{"formula": "Zr3SnN (zirconium tin nitride)", "sg": "No. 63", "xc": "HSE06", "calculated E_gap [eV]": 0.0}
{"formula": "HfIr2Cu intermetallic", "sg": "No. 123", "xc": "PBEsol", "bulk modulus [GPa]": 253}
{"formula": "Cr4PtPdNi2 intermetallic", "sg": "No. 65", "case": "10 GPa", "xc": "PET-OMat-S (machine-learned potential)", "bulk modulus [GPa]": 289}
{"formula": "C10H18Br2N4S2Sn", "sg": "No. 2", "case": "0.5 GPa", "xc": "TASK", "calculated E_gap [eV]": 4.3}
{"formula": "Ta3Mo2Rh intermetallic", "sg": "No. 123", "xc": "PBEsol+DMFT", "calculated E_gap [eV]": 0.0}
{"formula": "AlInSe3 (aluminum indium selenide)", "sg": "No. 160", "xc": "PET-OMAD-S+D3(BJ) (machine-learned potential)", "lowest ω_opt(Γ) (< 0 if imaginary) [1/cm]": 25.63}
{"formula": "MgScRhPt intermetallic", "sg": "No. 216", "xc": "LDA", "mean density of states in a window of roughly ±0.2 eV centred on EF [states/eV per atom]": 0.485, "⟨vF⟩ [10⁵ m/s]": 4.149}
{"formula": "MoCuAl2 intermetallic", "sg": "No. 123", "case": "biaxial ε∥ = +2.4%, (100) plane", "xc": "LDA", "calculated E_gap [eV]": 0.0}
{"formula": "WRu3FeSi5 (tungsten ruthenium iron silicide)", "sg": "No. 99", "xc": "PBEsol", "remark": "without LO-TO splitting", "ω_max(Γ) [1/cm]": 460}
{"formula": "Sc4Ag2CuAl intermetallic", "sg": "No. 166", "xc": "r2SCAN", "bulk modulus [GPa]": 88}
{"formula": "InAlPBi", "sg": "No. 156", "xc": "SevenNet-l3i5 (machine-learned potential)", "bulk modulus [GPa]": 44}
{"formula": "C7H4Cl2O", "sg": "No. 4", "xc": "HISS", "remark": "doubtful", "harmonic mean of the directional hole effective masses [m0]": 2.677}
{"formula": "RbBaP (rubidium barium phosphide)", "sg": "No. 216", "xc": "r2SCAN", "median photon energy of the optical transitions [eV]": 3.712}
{"formula": "TaWCo4 intermetallic", "sg": "No. 164", "xc": "r2SCAN", "formation enthalpy [eV/atom]": 0.1}
{"formula": "C2H10BN", "sg": "No. 14", "case": "3 GPa", "xc": "HSE06+D3", "V/N [Å^3/atom]": 7}
{"formula": "KTi2PbO6 (potassium titanium lead oxide)", "sg": "No. 15", "xc": "MACE-MPA-0 (machine-learned potential)", "bulk modulus [GPa]": 59}